DFT results

crystal, space group, theory, average volume per atom [Å³ per atom]
GeSb2Se4, R-3m, DFT (LDA), 24